Calculated properties

formula; symmetry; method; remark; intrinsic carrier concentration at 600 K [cm⁻³]; intrinsic carrier concentration at 900 K [cm⁻³]
In2Sr3P4; #58; r2SCAN+SOC; The undoped crystal's own electrons and holes change the coefficient by 10 μV/K or more up to 10¹⁸ per cm³ at 900 K, and the second set's often at heavier doping and lower temperature too. Those values hang on the gap, and on giving electrons and holes the same relaxation time. r2SCAN usually makes a gap too narrow. HSE06 gives these bands a gap of 1.33 eV; 1.6e+15; 1.1e+17